Relaxed structures from a DFT study of interstitial H in a stack of amorphous Al2O3 between TiN(001) electrodes with 5.2 more O per nm²

They can include metastable forms and reference structures, such as a clean host or a free molecule. Learned potentials proposed many of the starting structures, and made any amorphous part.

A periodic cell (Al68HN65O114Ti65), relaxed in r2SCAN:
313
Lattice="10.79 0 0 0 10.79 0 0.1492 -0.0123 27.499" pbc="T T T"
Ti 8.822 4.158 0.031
N 0.967 0.544 0.142
N 9.305 2.179 0.137
N 6.795 3.824 0.145
N 0.166 4.611 0.11
Ti 2.308 5.031 0.081
N 4.319 5.469 0.095
N 8.48 6.354 0.12
Ti 10.617 6.852 0.094
Ti 8.062 8.486 0.074
N 7.621 10.464 0.145
N 5.145 1.321 0.153
N 2.664 2.982 0.151
N 1.832 7.16 0.24
N 5.937 7.959 0.196
N 10.114 8.844 0.189
N 3.489 9.617 0.207
N 8.871 4.237 2.142
N 9.704 0.105 2.204
Ti 0.976 0.539 2.236
N 3.069 0.919 2.214
Ti 5.142 1.345 2.216
N 7.213 1.75 2.203
Ti 9.295 2.138 2.221
N 0.582 2.579 2.189
Ti 2.685 2.974 2.231
N 4.727 3.403 2.235
Ti 6.767 3.798 2.221
Ti 0.174 4.609 2.203
N 2.244 5.059 2.192
Ti 4.327 5.467 2.245
N 6.384 5.898 2.168
Ti 8.447 6.325 2.202
N 10.54 6.737 2.194
N 3.898 7.554 2.23
Ti 5.922 7.979 2.227
N 8.039 8.404 2.185
N 1.41 9.24 2.227
Ti 3.485 9.642 2.243
N 5.553 10.054 2.214
Ti 7.625 10.491 2.239
Ti 1.862 7.164 2.263
Ti 10.129 8.865 2.266
Ti 9.705 0.1 4.337
N 0.99 0.507 4.334
N 5.144 1.332 4.33
Ti 7.216 1.751 4.349
N 9.292 2.165 4.326
N 2.653 2.993 4.334
N 6.8 3.824 4.335
Ti 8.877 4.245 4.32
N 0.162 4.657 4.322
Ti 2.233 5.069 4.32
Ti 6.39 5.891 4.323
N 8.461 6.317 4.322
Ti 10.532 6.73 4.306
N 5.971 7.974 4.336
Ti 8.045 8.392 4.315
Ti 1.403 9.221 4.34
N 3.48 9.633 4.341
N 7.633 10.469 4.338
Ti 3.072 0.914 4.36
Ti 0.581 2.585 4.359
Ti 4.729 3.404 4.375
N 4.313 5.48 4.354
N 1.82 7.146 4.353
Ti 3.894 7.56 4.378
N 10.12 8.812 4.354
Ti 5.556 10.052 4.355
Ti 0.979 0.482 6.44
Ti 5.149 1.318 6.43
Ti 9.309 2.142 6.438
Ti 2.642 2.992 6.435
Ti 0.154 4.681 6.425
Ti 8.485 6.348 6.428
Ti 5.994 7.98 6.428
Ti 3.469 9.626 6.429
Ti 7.659 10.454 6.434
N 9.712 0.087 6.47
N 3.064 0.912 6.492
N 7.226 1.743 6.483
N 0.578 2.587 6.495
N 4.725 3.404 6.505
Ti 6.81 3.829 6.458
N 8.883 4.245 6.484
N 2.227 5.071 6.491
Ti 4.303 5.486 6.473
N 6.396 5.902 6.483
N 10.525 6.736 6.458
Ti 1.778 7.15 6.459
N 3.897 7.558 6.503
N 8.05 8.397 6.495
Ti 10.115 8.811 6.467
N 1.399 9.218 6.48
N 5.561 10.044 6.483
N 1.021 0.505 8.5
N 5.133 1.323 8.495
N 9.313 2.162 8.489
N 2.649 2.978 8.517
N 6.818 3.809 8.515
N 4.318 5.488 8.536
N 8.451 6.344 8.512
N 1.784 7.137 8.488
N 5.998 7.973 8.513
N 10.098 8.812 8.537
N 3.481 9.621 8.51
N 7.648 10.467 8.539
Ti 4.665 3.327 8.645
Ti 8.912 4.231 8.65
N 0.142 4.686 8.567
Ti 3.921 7.603 8.639
Ti 3.057 0.876 8.68
Ti 7.244 1.691 8.676
Ti 0.603 2.571 8.675
Ti 2.156 5.109 8.738
Ti 6.47 5.95 8.688
Ti 5.545 10.047 8.723
Ti 8.007 8.455 8.822
Ti 1.409 9.189 8.824
Ti 9.773 0.103 8.892
Ti 10.448 6.77 8.951
O 7.181 1.926 10.48
O 4.843 3.593 10.531
O 2.489 5.197 10.52
O 6.293 5.592 10.494
O 3.935 7.319 10.527
O 1.55 8.988 10.543
O 5.518 9.976 10.542
O 10.012 0.142 10.583
O 3.108 0.926 10.602
O 0.575 2.636 10.606
O 8.654 4.133 10.56
Al 4.408 5.53 10.72
O 10.178 6.911 10.693
Al 6.775 3.779 10.811
O 7.902 8.559 10.784
Al 10.012 3.465 11.497
Al 2.668 8.099 11.542
Al 1.976 1.919 11.622
Al 4.376 0.166 11.717
Al 9.276 7.985 11.753
Al 6.825 9.656 11.897
Al 7.315 1.486 12.245
O 2.651 3.402 12.266
Al 1.899 5.02 12.261
O 3.603 9.396 12.34
Al 10.069 0.136 12.4
O 8.25 10.672 12.399
O 9.13 2.229 12.453
O 6.407 3.119 12.509
O 0.151 4.581 12.492
O 4.477 5.259 12.475
O 5.968 0.324 12.558
Al 4.495 3.34 12.625
O 2 6.819 12.573
O 10.346 9.095 12.638
O 1.04 0.89 12.697
O 4.016 1.52 12.9
O 6.075 8.56 13.205
O 8.455 7.45 13.337
H 9.131 6.849 13.74
Al 4.421 8.791 13.772
Al 9.316 2.454 14.208
Al 4.858 5.618 14.204
Al 10.741 8.497 14.231
O 10.064 0.547 14.269
O 8.965 4.253 14.33
O 1.922 4.987 14.333
Al 10.809 4.643 14.367
O 10.614 6.653 14.402
Al 2.098 6.857 14.443
O 3.918 7.181 14.378
O 1.686 8.675 14.404
Al 1.013 1.276 14.487
O 4.431 3.876 14.463
O 6.549 6.079 14.536
Al 7.044 7.904 14.541
Al 4.09 1.101 14.624
O 0.194 2.843 14.627
O 2.615 2.017 14.903
O 3.94 10.105 14.906
O 8.016 1.579 15.027
Al 2.841 3.713 15.253
Al 7.806 5.099 15.305
O 7.475 9.612 15.286
Al 8.872 10.681 15.396
O 9.941 9.072 15.679
Al 2.409 9.607 15.69
O 1.374 0.185 15.891
O 5.221 1.495 15.923
Al 6.774 2.246 15.997
Al 10.511 6.507 16.247
O 1.494 6.903 16.161
O 6.057 7.951 16.185
O 6.955 3.942 16.279
O 10.712 4.765 16.336
O 8.659 6.355 16.276
O 4.333 5.524 16.52
O 2.342 3.701 17.001
Al 6.904 9.336 16.957
O 8.896 0.085 17.237
Al 5.444 6.649 17.165
O 2.842 8.806 17.208
O 10.796 1.968 17.539
Al 0.601 3.647 17.487
Al 9.808 9.24 17.494
Al 1.322 0.707 17.644
O 3.277 0.879 17.811
Al 5.088 1.415 17.82
O 6.976 1.878 17.75
Al 1.705 7.448 17.801
O 10.511 7.469 17.832
Al 3.596 4.679 17.899
O 8.143 8.496 17.932
O 5.661 10.194 17.948
Al 8.275 6.723 17.989
O 0.582 9.881 18.015
O 6.746 5.83 18.098
O 4.865 3.324 18.172
Al 6.851 3.833 18.152
Al 4.174 9.216 18.24
Al 8.989 1.669 18.267
O 8.717 3.535 18.353
O 2.344 5.912 18.467
O 4.751 7.565 18.514
O 0.376 3.962 19.301
O 1.463 0.724 19.544
O 9.186 6.152 19.454
Al 3.198 1.018 19.611
O 1.423 7.859 19.62
O 5.027 1.254 19.742
Al 9.45 4.394 19.686
O 4.296 5.265 19.783
Al 0.934 9.795 19.782
O 3.737 9.898 19.819
O 6.61 3.788 19.905
Al 10.434 7.422 19.904
O 9.191 1.225 20.026
O 9.978 9.21 20.041
Al 4.845 3.362 20.148
Al 5.256 6.885 20.13
O 3.057 2.769 20.176
Al 2.73 6.293 20.16
Al 5.638 10.315 20.288
O 6.193 8.528 20.397
Al 1.519 3.476 20.619
Al 8.825 10.336 21.008
O 3.732 7.465 21.087
O 7.095 0.164 21.205
O 1.838 5.148 21.189
O 8.899 3.88 21.3
O 6.543 6.198 21.262
O 1.657 9.779 21.417
Al 6.908 4.379 21.536
Al 9.633 2.116 21.647
O 10.634 6.859 21.64
Al 3.376 9.17 21.633
O 0.55 2.675 21.846
Al 6.975 7.848 21.819
O 5.335 3.463 21.928
O 8.496 8.693 22.02
O 4.88 10.107 21.956
O 9.903 0.321 22.231
Al 0.929 5.761 22.539
Al 6.029 0.403 22.718
Al 0.666 10.445 22.744
Al 9.746 7.796 22.881
O 7.289 4.634 23.28
O 4.714 1.381 23.45
O 9.028 2.442 23.396
O 2.751 3.525 23.442
O 1.629 0.927 23.519
Al 4.493 3.33 23.545
O 6.418 7.739 23.513
O 0.231 8.869 23.498
O 3.019 9.437 23.479
Al 1.235 2.719 23.622
O 0.132 4.568 23.61
O 2.001 6.719 23.566
Al 9.007 4.315 23.667
O 9.009 6.451 23.731
O 4.683 5.295 23.798
O 7.338 10.628 23.814
Al 3.293 0.38 23.998
Al 6.285 5.95 23.984
Al 1.828 8.362 24.242
Al 8.524 1.081 24.458
Al 3.238 5.862 24.567
Al 6.951 9.047 24.65
O 0.688 2.875 25.438
O 4.864 3.321 25.404
O 9.718 0.257 25.464
O 9.197 4.523 25.528
Al 0.335 4.76 25.513
Al 8.75 6.477 25.526
O 3.754 7.307 25.508
O 7.44 1.827 25.615
O 6.907 6.018 25.625
O 8.232 8.294 25.621
O 5.664 9.716 25.615
O 3.245 0.765 25.677
O 2.138 5.087 25.697
O 10.63 6.555 25.756
O 1.566 9.109 25.756
Ti 4.887 3.365 27.115
Ti 9.856 0.104 27.223
Ti 7.329 1.721 27.344
Ti 0.749 2.512 27.276
Ti 3.983 7.543 27.26
Ti 3.236 0.909 27.389
Ti 5.649 9.998 27.355
Ti 6.476 5.905 27.483
Ti 1.558 9.261 27.473

A periodic cell (Al68HN65O114Ti65), relaxed in r2SCAN:
313
Lattice="10.79 0 0 0 10.79 0 0.1492 -0.0123 27.499" pbc="T T T"
N 0.972 0.54 0.123
N 5.151 1.317 0.14
N 9.309 2.176 0.119
N 2.668 2.979 0.136
N 6.804 3.82 0.125
N 0.169 4.611 0.098
Ti 2.311 5.026 0.061
N 4.323 5.463 0.086
N 8.48 6.35 0.103
Ti 10.622 6.846 0.073
Ti 8.061 8.482 0.052
N 7.628 10.46 0.129
N 1.835 7.155 0.227
N 5.941 7.954 0.179
N 10.12 8.84 0.17
N 3.494 9.613 0.194
N 8.875 4.233 2.123
N 9.709 0.101 2.188
Ti 0.982 0.535 2.22
N 3.074 0.915 2.198
Ti 5.148 1.342 2.199
N 7.218 1.747 2.188
Ti 9.301 2.136 2.203
N 0.586 2.575 2.171
Ti 2.687 2.97 2.217
N 4.732 3.398 2.215
Ti 6.777 3.795 2.204
Ti 0.173 4.604 2.188
N 2.249 5.056 2.175
Ti 4.334 5.464 2.231
N 6.388 5.894 2.151
Ti 8.451 6.321 2.183
N 10.544 6.734 2.177
Ti 1.866 7.159 2.246
N 3.902 7.551 2.216
Ti 5.93 7.974 2.21
N 8.044 8.4 2.162
Ti 10.131 8.862 2.242
N 1.415 9.236 2.212
Ti 3.492 9.639 2.227
N 5.558 10.05 2.197
Ti 7.629 10.486 2.221
Ti 9.71 0.093 4.321
N 0.996 0.503 4.322
Ti 3.079 0.91 4.341
N 5.151 1.328 4.319
Ti 7.223 1.747 4.333
N 9.297 2.16 4.312
Ti 0.582 2.577 4.334
N 2.659 2.988 4.322
N 6.805 3.82 4.316
Ti 8.88 4.242 4.299
N 0.166 4.652 4.308
Ti 2.239 5.065 4.303
N 4.318 5.477 4.335
Ti 6.394 5.89 4.308
N 8.466 6.314 4.307
Ti 10.538 6.729 4.286
N 1.826 7.142 4.338
N 5.977 7.971 4.326
Ti 8.054 8.388 4.281
N 10.126 8.808 4.336
Ti 1.407 9.217 4.325
N 3.487 9.629 4.331
Ti 5.565 10.046 4.335
N 7.639 10.464 4.329
Ti 4.739 3.4 4.351
Ti 3.898 7.558 4.356
N 9.717 0.084 6.448
Ti 0.995 0.484 6.432
Ti 5.153 1.308 6.423
Ti 9.315 2.137 6.428
Ti 2.646 2.986 6.42
Ti 6.815 3.829 6.437
Ti 0.163 4.668 6.414
Ti 8.487 6.356 6.423
N 10.532 6.733 6.429
Ti 1.785 7.145 6.446
Ti 6.011 7.982 6.425
N 8.056 8.391 6.439
Ti 3.489 9.623 6.425
Ti 7.657 10.433 6.433
N 3.073 0.909 6.478
N 7.231 1.735 6.467
N 0.583 2.58 6.474
N 4.73 3.401 6.48
N 8.887 4.242 6.459
N 2.232 5.065 6.467
Ti 4.302 5.489 6.452
N 6.398 5.901 6.462
N 3.905 7.557 6.488
Ti 10.107 8.809 6.47
N 1.405 9.214 6.459
N 5.571 10.039 6.465
N 1.037 0.507 8.485
N 5.141 1.317 8.486
N 9.32 2.159 8.467
N 2.654 2.971 8.504
N 6.819 3.815 8.468
N 0.152 4.662 8.536
N 4.309 5.492 8.5
N 8.441 6.343 8.494
N 1.812 7.134 8.471
N 6.013 7.968 8.511
N 10.097 8.823 8.505
N 3.494 9.619 8.492
N 7.65 10.45 8.552
Ti 3.071 0.883 8.712
Ti 7.24 1.69 8.683
Ti 0.602 2.571 8.709
Ti 4.686 3.341 8.658
Ti 8.906 4.226 8.652
Ti 6.46 5.95 8.688
Ti 3.903 7.584 8.674
Ti 2.188 5.087 8.759
Ti 1.418 9.201 8.814
Ti 5.557 10.026 8.776
Ti 9.774 0.095 8.89
Ti 10.485 6.769 8.916
Ti 8.025 8.438 9.003
O 7.169 1.96 10.46
O 4.85 3.616 10.485
O 8.645 4.109 10.503
O 2.503 5.16 10.525
O 6.26 5.596 10.483
O 3.903 7.308 10.538
O 1.59 9.021 10.512
O 10.035 0.139 10.56
O 3.123 0.923 10.617
O 0.557 2.624 10.603
O 10.289 6.942 10.585
O 5.505 9.925 10.553
Al 4.401 5.527 10.804
O 7.887 8.482 10.84
Al 6.768 3.808 10.875
Al 9.977 3.478 11.519
Al 2.611 8.098 11.588
Al 1.952 1.883 11.651
Al 4.376 0.142 11.772
Al 9.125 7.554 11.979
Al 6.873 9.615 12.009
H 8.502 6.084 12.051
Al 7.341 1.479 12.224
O 2.669 3.357 12.261
Al 1.906 4.983 12.316
O 8.278 10.684 12.338
O 3.575 9.382 12.362
Al 10.107 10.679 12.384
O 5.997 0.326 12.508
O 9.021 2.323 12.456
O 6.357 3.103 12.512
O 0.161 4.547 12.483
O 4.458 5.232 12.545
O 10.359 8.899 12.494
O 1.968 6.782 12.55
O 1.023 0.817 12.683
Al 4.483 3.313 12.75
O 4.026 1.474 12.975
O 6.014 8.596 13.287
O 8.557 7.941 13.742
Al 4.35 8.764 13.827
O 10.014 0.469 14.226
Al 9.263 2.472 14.201
Al 10.331 8.356 14.206
O 1.895 4.949 14.315
Al 4.786 5.645 14.346
O 8.931 4.253 14.364
Al 10.751 4.644 14.369
Al 1.899 6.871 14.438
O 3.789 7.187 14.407
O 1.416 8.643 14.414
Al 0.935 1.223 14.48
O 4.385 3.861 14.534
O 10.668 6.549 14.457
O 0.148 2.811 14.593
O 6.499 6.149 14.594
Al 7.051 8.02 14.634
Al 4.01 1.047 14.706
O 2.542 1.987 14.901
O 3.802 10.064 14.938
O 8.029 1.603 15.092
Al 2.76 3.676 15.248
Al 7.792 5.166 15.299
O 7.36 9.779 15.411
Al 8.859 10.693 15.462
Al 2.224 9.53 15.665
O 9.875 9.094 15.776
O 1.306 0.187 15.921
O 5.191 1.484 15.95
Al 6.747 2.268 16.011
O 1.498 6.851 16.218
O 6.94 3.977 16.29
Al 10.515 6.457 16.299
O 6.061 8.011 16.275
O 10.703 4.715 16.365
O 8.669 6.325 16.368
O 4.35 5.559 16.508
O 2.338 3.693 17.007
Al 6.908 9.393 17.066
Al 5.436 6.686 17.198
O 2.784 8.813 17.207
O 8.89 0.11 17.326
Al 0.603 3.64 17.522
Al 9.801 9.249 17.549
O 10.799 1.972 17.587
Al 1.312 0.701 17.664
O 3.265 0.882 17.835
Al 5.064 1.459 17.846
O 6.932 1.907 17.769
Al 1.712 7.429 17.831
Al 3.588 4.69 17.869
O 10.525 7.46 17.895
Al 8.251 6.737 18.04
O 8.142 8.512 18.017
O 0.579 9.885 18.062
O 5.656 10.195 18.097
O 4.841 3.352 18.185
Al 6.848 3.846 18.159
O 6.708 5.865 18.169
Al 4.114 9.234 18.234
Al 9.01 1.686 18.299
O 8.708 3.536 18.389
O 2.346 5.883 18.498
O 4.678 7.575 18.536
O 0.362 3.975 19.331
O 9.164 6.161 19.5
O 1.452 0.736 19.583
Al 3.184 1.029 19.637
Al 9.438 4.41 19.71
O 1.45 7.849 19.654
O 5.003 1.281 19.767
O 4.309 5.272 19.821
Al 0.956 9.794 19.809
O 3.687 9.902 19.826
O 6.607 3.789 19.916
Al 10.447 7.421 19.893
O 9.206 1.248 20.064
Al 5.262 6.88 20.127
O 9.997 9.213 20.086
O 3.048 2.782 20.196
Al 4.832 3.38 20.151
Al 2.748 6.294 20.18
Al 5.641 10.309 20.216
O 6.192 8.511 20.386
Al 1.514 3.487 20.626
Al 8.83 10.343 21.011
O 3.744 7.462 21.119
O 7.097 0.155 21.165
O 1.851 5.147 21.21
O 8.91 3.906 21.345
O 6.535 6.196 21.301
Al 6.894 4.383 21.543
O 1.657 9.778 21.451
O 10.637 6.863 21.643
Al 3.386 9.171 21.617
Al 9.641 2.123 21.658
Al 6.967 7.856 21.814
O 0.559 2.676 21.865
O 5.333 3.459 21.934
O 4.887 10.108 21.92
O 8.483 8.704 22.039
O 9.882 0.327 22.272
Al 0.927 5.771 22.534
Al 6.028 0.41 22.662
Al 0.654 10.452 22.75
Al 9.743 7.8 22.867
O 7.28 4.622 23.291
O 4.72 1.377 23.437
O 9.036 2.452 23.401
O 1.635 0.921 23.529
Al 4.501 3.323 23.54
O 2.758 3.535 23.48
O 6.409 7.747 23.512
O 0.223 8.872 23.506
O 3.047 9.43 23.483
Al 1.248 2.712 23.616
Al 9.011 4.324 23.613
O 0.136 4.578 23.61
O 1.999 6.719 23.572
O 9.004 6.447 23.716
O 4.689 5.284 23.799
O 7.326 10.639 23.788
Al 3.308 0.372 23.978
Al 6.284 5.957 23.953
Al 1.828 8.369 24.211
Al 8.533 1.071 24.419
Al 3.236 5.843 24.544
Al 6.953 9.058 24.62
O 9.719 0.249 25.448
O 0.689 2.872 25.435
O 4.877 3.309 25.405
O 9.197 4.523 25.517
Al 0.331 4.758 25.49
Al 8.747 6.475 25.502
O 3.776 7.28 25.504
O 7.454 1.809 25.6
O 6.903 6.02 25.61
O 8.23 8.295 25.606
O 5.673 9.718 25.607
O 3.258 0.759 25.664
O 2.135 5.087 25.693
O 10.627 6.554 25.743
O 1.583 9.091 25.744
Ti 4.893 3.359 27.108
Ti 9.861 0.1 27.199
Ti 3.99 7.536 27.241
Ti 7.337 1.715 27.32
Ti 0.753 2.512 27.261
Ti 5.654 9.996 27.339
Ti 3.24 0.905 27.369
Ti 6.482 5.903 27.45
Ti 8.972 4.143 27.494
Ti 1.566 9.256 27.454

A periodic cell (Al68HN65O114Ti65), relaxed in r2SCAN:
313
Lattice="10.79 0 0 0 10.79 0 0.1492 -0.0123 27.499" pbc="T T T"
Ti 8.828 4.15 0.007
N 0.974 0.533 0.136
N 5.154 1.311 0.145
N 9.314 2.168 0.129
N 2.671 2.972 0.141
N 6.806 3.814 0.133
N 0.173 4.602 0.102
Ti 2.315 5.019 0.067
N 4.328 5.456 0.089
N 8.486 6.344 0.109
Ti 10.625 6.843 0.082
Ti 8.065 8.475 0.063
N 7.633 10.456 0.136
N 1.837 7.151 0.235
N 5.947 7.949 0.185
N 10.125 8.835 0.184
N 3.497 9.609 0.202
N 8.881 4.225 2.131
N 9.714 0.093 2.205
Ti 0.985 0.527 2.227
N 3.078 0.907 2.206
Ti 5.154 1.335 2.202
N 7.223 1.739 2.195
Ti 9.305 2.124 2.211
N 0.591 2.566 2.182
Ti 2.694 2.962 2.219
N 4.737 3.39 2.221
Ti 6.778 3.787 2.207
Ti 0.183 4.599 2.193
N 2.254 5.048 2.178
Ti 4.336 5.453 2.232
N 6.394 5.886 2.155
Ti 8.459 6.315 2.188
N 10.55 6.725 2.186
N 3.908 7.543 2.22
Ti 5.938 7.968 2.214
N 8.049 8.393 2.168
N 1.42 9.229 2.228
Ti 3.496 9.633 2.233
N 5.564 10.044 2.201
Ti 7.636 10.477 2.226
Ti 1.869 7.151 2.252
Ti 10.135 8.852 2.259
Ti 9.716 0.086 4.341
N 1.002 0.496 4.321
Ti 3.084 0.903 4.348
N 5.157 1.319 4.32
Ti 7.229 1.739 4.338
N 9.303 2.151 4.316
Ti 0.587 2.571 4.349
N 2.665 2.98 4.322
N 6.811 3.809 4.321
Ti 8.884 4.227 4.31
N 0.172 4.642 4.309
Ti 2.247 5.055 4.304
N 4.326 5.466 4.335
Ti 6.402 5.876 4.31
N 8.472 6.303 4.309
Ti 10.541 6.714 4.299
N 1.833 7.13 4.335
N 5.984 7.961 4.324
Ti 8.054 8.378 4.288
N 10.131 8.798 4.349
N 3.496 9.621 4.325
Ti 5.568 10.039 4.339
N 7.644 10.455 4.33
Ti 4.748 3.39 4.357
Ti 3.912 7.548 4.361
Ti 1.419 9.208 4.357
Ti 1.005 0.494 6.422
Ti 5.16 1.309 6.423
Ti 9.312 2.125 6.423
Ti 2.662 2.983 6.421
Ti 6.819 3.813 6.442
Ti 0.17 4.65 6.407
Ti 4.318 5.468 6.447
Ti 8.492 6.335 6.416
Ti 1.801 7.109 6.431
Ti 6.027 7.965 6.416
N 8.064 8.378 6.449
Ti 3.514 9.617 6.406
Ti 7.656 10.43 6.433
N 9.726 0.072 6.486
N 3.082 0.901 6.481
N 7.237 1.727 6.474
N 0.589 2.573 6.484
N 4.74 3.39 6.489
N 8.892 4.226 6.473
N 2.243 5.051 6.47
N 6.408 5.885 6.465
N 10.538 6.718 6.453
N 3.92 7.543 6.48
Ti 10.102 8.794 6.455
N 1.42 9.202 6.484
N 5.578 10.029 6.469
N 1.825 7.115 8.448
N 1.035 0.493 8.485
N 5.144 1.313 8.489
N 9.326 2.123 8.5
N 2.666 2.967 8.506
N 6.826 3.798 8.498
N 4.33 5.474 8.514
N 8.457 6.312 8.495
N 6.013 7.952 8.5
N 3.496 9.605 8.509
N 7.656 10.459 8.522
Ti 4.689 3.324 8.649
Ti 8.906 4.215 8.644
N 0.158 4.66 8.551
Ti 3.941 7.565 8.624
N 10.121 8.815 8.554
Ti 1.496 9.187 8.604
Ti 3.068 0.882 8.688
Ti 7.253 1.673 8.684
Ti 0.609 2.561 8.669
Ti 2.191 5.085 8.738
Ti 6.476 5.925 8.677
Ti 5.547 10.029 8.743
Ti 9.783 0.1 8.793
Ti 10.484 6.711 8.841
Ti 7.992 8.427 8.958
O 7.184 1.929 10.479
O 4.855 3.598 10.511
O 8.657 4.125 10.547
O 2.507 5.182 10.511
O 6.293 5.589 10.49
O 10.348 7.052 10.548
O 3.922 7.316 10.508
O 1.439 8.945 10.502
O 5.505 9.948 10.532
O 3.102 0.92 10.605
O 0.565 2.595 10.592
O 10.059 10.635 10.575
Al 4.416 5.529 10.75
O 7.908 8.61 10.717
Al 6.775 3.78 10.824
Al 10.448 8.816 10.887
Al 10.018 3.462 11.488
Al 2.634 8.095 11.504
Al 1.979 1.918 11.641
Al 4.374 0.153 11.725
Al 6.89 9.616 11.952
O 2.67 3.402 12.25
Al 7.291 1.483 12.253
Al 1.902 5.021 12.278
O 3.553 9.393 12.303
O 9.142 2.222 12.438
O 8.249 10.714 12.411
Al 10.035 0.206 12.469
O 5.968 0.303 12.52
O 6.395 3.115 12.51
O 0.153 4.578 12.455
O 4.482 5.264 12.5
O 1.968 6.825 12.527
O 10.417 9.193 12.591
O 1.001 0.934 12.711
Al 4.492 3.343 12.685
O 4.014 1.504 12.925
H 8.495 7.202 13.083
O 6.025 8.581 13.247
O 8.538 7.84 13.804
Al 4.343 8.785 13.758
Al 10.376 8.354 14.142
Al 9.275 2.494 14.213
O 10.01 0.609 14.307
O 8.916 4.286 14.302
Al 10.764 4.678 14.341
O 1.911 4.982 14.293
Al 4.807 5.665 14.263
O 10.67 6.566 14.434
Al 1.936 6.882 14.428
O 3.817 7.204 14.377
O 1.441 8.641 14.414
Al 0.96 1.305 14.512
O 4.413 3.895 14.492
O 0.156 2.882 14.611
O 6.515 6.161 14.556
Al 4.017 1.075 14.658
Al 6.971 8.035 14.666
O 2.57 2.039 14.892
O 3.81 10.085 14.881
O 7.957 1.636 15.016
Al 2.8 3.73 15.245
Al 7.793 5.171 15.302
O 7.342 9.762 15.379
Al 8.815 10.728 15.432
Al 2.248 9.559 15.641
O 9.848 9.126 15.682
O 1.335 0.215 15.905
O 5.17 1.498 15.932
Al 6.712 2.298 15.988
O 1.509 6.845 16.201
O 6.932 3.997 16.282
Al 10.519 6.472 16.279
O 6.036 8.016 16.282
O 10.684 4.735 16.353
O 8.665 6.337 16.352
O 4.329 5.559 16.521
O 2.331 3.712 16.998
Al 6.899 9.412 17.058
Al 5.409 6.689 17.208
O 2.776 8.835 17.191
O 8.854 0.121 17.279
Al 0.594 3.653 17.502
Al 9.794 9.255 17.473
O 10.784 1.981 17.559
Al 1.306 0.716 17.654
O 6.924 1.918 17.742
O 3.262 0.884 17.83
Al 5.056 1.461 17.836
Al 1.706 7.44 17.812
O 10.52 7.492 17.845
Al 3.575 4.697 17.888
Al 8.247 6.748 18.023
O 8.143 8.525 17.98
O 0.541 9.914 18.037
O 5.643 10.213 18.07
O 4.835 3.353 18.177
Al 6.835 3.855 18.155
O 6.702 5.88 18.158
Al 4.101 9.255 18.229
Al 8.993 1.694 18.283
O 8.696 3.546 18.373
O 2.323 5.897 18.496
O 4.66 7.594 18.535
O 0.357 3.975 19.315
O 9.176 6.173 19.471
O 1.444 0.743 19.561
Al 3.176 1.036 19.631
O 1.43 7.875 19.628
Al 9.436 4.416 19.695
O 4.999 1.291 19.763
O 4.294 5.281 19.8
Al 0.927 9.809 19.791
O 3.69 9.917 19.827
O 6.596 3.797 19.909
Al 10.438 7.44 19.894
O 9.189 1.247 20.044
Al 5.247 6.893 20.125
O 9.984 9.22 20.089
O 3.038 2.789 20.184
Al 4.828 3.373 20.151
Al 2.733 6.301 20.175
Al 5.628 10.318 20.233
O 6.185 8.521 20.381
Al 1.504 3.493 20.622
Al 8.816 10.345 21.011
O 3.726 7.472 21.111
O 7.085 0.163 21.173
O 1.838 5.155 21.204
O 8.896 3.906 21.32
O 6.524 6.204 21.284
O 1.643 9.793 21.432
Al 6.889 4.391 21.538
Al 9.625 2.131 21.648
O 10.633 6.869 21.638
Al 3.368 9.181 21.619
Al 6.954 7.859 21.815
O 0.544 2.679 21.852
O 5.326 3.468 21.931
O 4.88 10.104 21.929
O 8.472 8.702 22.035
O 9.872 0.336 22.258
Al 0.922 5.774 22.539
Al 6.021 0.405 22.68
Al 0.643 10.459 22.741
Al 9.734 7.801 22.867
O 7.278 4.634 23.284
O 4.71 1.377 23.436
O 9.025 2.457 23.396
O 1.618 0.926 23.525
Al 4.491 3.327 23.541
O 2.75 3.519 23.455
O 6.407 7.744 23.516
O 0.211 8.88 23.498
O 3.024 9.439 23.476
Al 1.233 2.718 23.613
Al 9.005 4.328 23.636
O 0.135 4.573 23.609
O 1.994 6.727 23.575
O 9.012 6.446 23.721
O 4.678 5.29 23.802
O 7.327 10.636 23.794
Al 3.291 0.382 23.983
Al 6.277 5.956 23.97
Al 1.81 8.378 24.213
Al 8.53 1.076 24.427
Al 3.237 5.868 24.561
Al 6.955 9.054 24.631
O 9.72 0.251 25.449
O 0.688 2.872 25.434
O 4.874 3.309 25.401
O 9.198 4.521 25.521
Al 0.336 4.756 25.499
Al 8.751 6.474 25.512
O 3.784 7.292 25.515
O 7.455 1.813 25.607
O 6.908 6.015 25.616
O 8.235 8.292 25.61
O 5.674 9.716 25.612
O 3.249 0.755 25.669
O 2.139 5.086 25.692
O 10.632 6.551 25.749
O 1.575 9.09 25.749
Ti 4.896 3.354 27.108
Ti 9.864 0.094 27.202
Ti 7.342 1.71 27.33
Ti 0.754 2.505 27.263
Ti 3.997 7.534 27.258
Ti 5.659 9.991 27.347
Ti 3.242 0.898 27.377
Ti 6.484 5.895 27.462
Ti 1.567 9.25 27.46
